formula, case, theory, remark, result
reaction ScCp3* → Sc(cyclo[CCHCHCHCH])Cp2* + H* on Al/Sc-terminated Al3Sc(111) precovered with 3.4 C2H5 per nm², supercell area of 2.03 nm², rev-vdW-DF2, "this method missed its lab check on clean surfaces' barriers; the layer rearranges into a higher form than its reference, and a lower one may exist; the surface itself rearranges", activation energy (E_a) relative to the adsorbed reactant state 0.95 eV
Al(CH3)3* → Al(CH3)2* + CH3* on Mo(321) precovered with 6.3 Br atoms/nm², supercell area of 1.11 nm², r2SCAN+rVV10//rev-vdW-DF2, the same calculation in rev-vdW-DF2 missed its lab check on clean surfaces' barriers; an adsorbed state may be short-lived, activation energy (E_a) relative to the adsorbed reactant state 0.23 eV
reaction Ir(hfac)(CO)2* → Ir(hfac)(CO)* + CO* on Ir(211) precovered with 1.1 hfac per nm², "1.82 nm² cell, hfac: hexafluoroacetylacetonate", RPBE//rev-vdW-DF2, -, "activation energy (E_a) relative to the adsorbed reactant state 0.01 eV; TS energy vs. gas-phase reactant -0.90 eV; transition-state destabilisation relative to the clean surface, both energies referenced to the gas (positive = less stable) 0.74 eV"
Al(CH3)3Cl* dissociating to Al(CH3)2Cl* + CH3* on Al/Cu-terminated η2 CuAl(001) in the b < c < a axis convention, -, RPBE//rev-vdW-DF2, further bonds break past the saddle, activation energy (E_a) relative to the adsorbed reactant state 0.39 eV
reaction Al(CH3)2(Cp)* → Al(CH3)2* + (Cp)* on Al-terminated D023-ZrAl3(110), -, RPBE//rev-vdW-DF2, "the barrier may be far too high, as the path may not begin at the reactant's lowest pose", activation energy (E_a) relative to the adsorbed reactant state 0.36 eV; TS energy vs. gas-phase reactant 0.23 eV
reaction Al(EtCp)(CH3)2* → Al(CH3)2* + (EtCp)* on Al-terminated Ni2Al3(10-11), -, rev-vdW-DF2, "this method missed its lab check; an adsorbate's ring lies on the surface, and has nearly left its metal", activation energy (E_a) relative to the adsorbed reactant state 0.13 eV
"elementary step *SiF4 → *SiF3 + *F on the Si/Ti-terminated (131) facet of TiSi2 (C54 structure, a < b < c)", -, rev-vdW-DF2, this method missed its lab check; DFT didn't follow the whole path, activation energy (E_a) relative to the adsorbed reactant state 0.19 eV; TS energy vs. gas-phase reactant -0.32 eV
the reaction SiClF3* → SiClF2* + F* on Mo/Si-terminated tetragonal MoSi2(110), -, optB88-vdW//rev-vdW-DF2, the same calculation in rev-vdW-DF2 missed its lab check; DFT didn't follow the whole path, activation energy (E_a) relative to the adsorbed reactant state 0.54 eV; TS energy vs. gas-phase reactant 0.02 eV
"I atom transfer from adsorbed SiH2I to the Si-terminated Mo5Si3(110) surface, leaving SiH2*", -, optB88-vdW//rev-vdW-DF2, the same calculation in rev-vdW-DF2 missed its lab check, activation energy (E_a) relative to the adsorbed reactant state 0.44 eV
the reaction Ru(C6H6)(chd)* → Ru(chd)* + C6H6* on Ru(10-15) precovered with 5.9 NH per nm², "1.69 nm² cell, chd: 1,3-cyclohexadiene", optB88-vdW//rev-vdW-DF2, "the same calculation in rev-vdW-DF2 missed its lab check on clean surfaces' barriers; the layer rearranges into a higher form than its reference, and a lower one may exist; the search may have missed a lower arrangement of the layer", activation energy (E_a) relative to the adsorbed reactant state 0.55 eV; TS energy vs. gas-phase reactant -1.56 eV
the reaction CHCCHCH(O)CCHC* → CHCCH(O)CHCCH* + C* on Rh(100), -, r2SCAN+rVV10//rev-vdW-DF2, the same calculation in rev-vdW-DF2 missed its lab check, activation energy (E_a) relative to the adsorbed reactant state 0.89 eV
reaction Ni(CH2CHCH2)(Cp)* → Ni(cyclo[CCHCHCHCH])(CH2CHCH2)* + H* on Ni/Si-terminated NiSi(111) precovered with 2.6 Si per nm², supercell area of 1.16 nm², RPBE//rev-vdW-DF2, -, activation energy (E_a) relative to the adsorbed reactant state 1.52 eV; TS energy vs. gas-phase reactant 1.02 eV
bond-breaking step that turns adsorbed CH3CH2NH2 into adsorbed CH2CH2NH2 plus hydrogen adatom on Co/Si-terminated CoSi2(110), -, r2SCAN+rVV10//rev-vdW-DF2, the same calculation in rev-vdW-DF2 missed its lab check, activation energy (E_a) relative to the adsorbed reactant state 0.87 eV; TS energy vs. gas-phase reactant -0.51 eV
the reaction Co(tmeda)(C2H4)Cl* → Co(tmeda)Cl* + C2H4* on Co(0001), tmeda: tetramethylethylenediamine, optB88-vdW//rev-vdW-DF2, "the same calculation in rev-vdW-DF2 missed its lab check; a bond is so stretched that an adsorbate may be little more than its pieces; only an estimate, as no saddle converged", activation energy (E_a) relative to the adsorbed reactant state 0.07 eV
reaction AlH(CH3)2* → Al(CH3)2* + H* on Al-terminated γ-TiAl(110) precovered with 4.4 N(CH3)2 per nm², supercell area of 1.37 nm², optB88-vdW//rev-vdW-DF2, "the same calculation in rev-vdW-DF2 missed its lab check on clean surfaces' barriers; the layer rearranges into a higher form than its reference, and a lower one may exist; an adsorbed state may be short-lived", activation energy (E_a) relative to the adsorbed reactant state 0.04 eV
surface reaction C2H2* → CHC* + H* over θ-CuAl2(101) (Al/Cu termination), -, RPBE//rev-vdW-DF2, -, activation energy (E_a) relative to the adsorbed reactant state 1.85 eV; TS energy vs. gas-phase reactant 0.40 eV